Calculated properties

Formula  Symmetry  System  Theory  Remark  Result  measured
ordered In0.5Ga0.5P  R-3m  Cd substituting for In (CdIn), substitution level 1/8  r2SCAN+D3(BJ)  -  ΔE_sub 0.60 eV  -
(110) Sr2Rh surface  Fm-3m  t_film = 10.2 Å  optB88-vdW  -  vacuum work function 1.80 eV  -
Nb2Mn3Ir  P63/mmc  -  PBEsol+DMFT  -  largest long-lived d-shell local moment in the paramagnetic state 0.387 μB; maximum equal-time d-shell moment 2.063 μB  -
V2NiAu  P4/mmm  neutral vacant Ni site (Va(Ni)), 32-atom cell, chemical potentials of the pure elements  vdW-DF-C09  doubtful: it includes the strain energy of another functional's geometry  formation energy E_f 2.27 eV  -
(10-10) La4Au2Ag3 surface  P-3m1  t_film = 8.8 Å  BLYP  doubtful: it includes the strain energy of another functional's geometry  surface energy γ 0.73 J/m²  -
Ni2Ge3O8  C2/m  -  PBEsol  -  ΔEf -1.34 eV atom⁻¹  -
La4SbN2  P21/m  -  PBEsol  -  density of states N(E) averaged over approximately EF ± 0.4 eV 0.609 states/eV per atom  -
BaSn2Te3  Pmc21  -  r2SCAN  -  lattice parameter a 4.455 Å; b-axis length 11.96 Å; unit cell dimension c 8.175 Å  -
Ba2SbTe5  I4mm  As substituting for Sb (AsSb), substitution level 1/4  PBEsol  -  density of states N(E) averaged over approximately EF ± 0.4 eV 0.263 states/eV per atom  -
ZnTiO3 (zinc metatitanate)  P-1  (100) surface plane, t_film = 9.9 Å  r2SCAN+D3(BJ)  -  calculated direct band gap 3.676 eV  bulk ZnTiO3 (R-3): band gap 3.06 eV
ScCoC2  -  (100) film, about 12 Å thick, with Fe for the outermost Co  PBEsol  -  nearest-neighbor distance averaged over all atoms 1.739 Å; geometric thickness (center to center of the outermost atoms) 10.05 Å; distance from a substituent to the closest unsubstituted atom of the slab 1.945 Å  -
Cu2SnP2  P-3m1  -  MACE-MPA-0 (machine-learned potential)  -  atomic volume 17.3 Å3/atom  -
BeZnS2  I-42d  Cu substituting for Zn (CuZn), substitution level 1/8  r2SCAN  doubtful  total magnetization of the cell 0.997 μB  -
(10-10) Pb6STe5 surface  P-3m1  t_film = 3.9 Å  LDA  doubtful: it includes the strain energy of another functional's geometry  surface energy γ 0.60 J/m²  -
(110) YZr2Ga surface  Cmcm  t_film = 4.2 Å  r2SCAN  -  vacuum work function 3.00 eV  -
(110) Zr5Ti4Ir4 surface  I4/m  t_film = 14.9 Å  HSE12  -  density of states N(E) averaged over approximately EF ± 0.2 eV 0.384 states/eV per atom  -